formula & space group & case & theory & remark & E_vac − E_CBM [eV] \\
\hline
trigonal MgCd₂Se₃(10-10) & P-3m1 & 6.8 Å film & r²SCAN & - & 3.71 \\
orthorhombic BaSbO₂Cl(100) & Cmcm & 11.6 Å film & GGA-PBEsol & - & 2.96 \\
BiIn2SbTe6 & Pm & sheet, 1 layer & r2SCAN+D3(BJ) & doubtful & 4.65 \\
orthorhombic CsKC₂(010) & Pnma & 11.7 Å film & HISS & - & 0.64 \\
monoclinic CaYAgS₃(100) & P2₁/m & 21.9 Å film & HISS & - & 4.34 \\
Mg2SSe & Pmmn & (100) surface, 3.8 Å film & DFT-LDA & - & 3.93 \\
monoclinic RhSbSe₄ & C2/m & two-dimensional (2D) nanosheet, 1 layer & N12 & - & 4.50 \\
monoclinic InAl₄As₃Sb₂(100) & C2 & 14.1 Å film & GGA-PBEsol & - & 4.47 \\
rhombohedral TlTaF₆(11-20) & R-3m & 3.9 Å film & GGA-PBEsol & - & 3.28 \\
triclinic MgGeF₄ & P1 & two-dimensional (2D) nanosheet, 2 layers & HSEsol & - & 1.68 \\
MgIn2Po4 & I-42m & (101) surface, 11.4 Å film & DFT-LDA & - & 4.30 \\
orthorhombic TiIrGe(010) & Pnma & 7.9 Å film & r2SCAN+rVV10 & - & 4.54 \\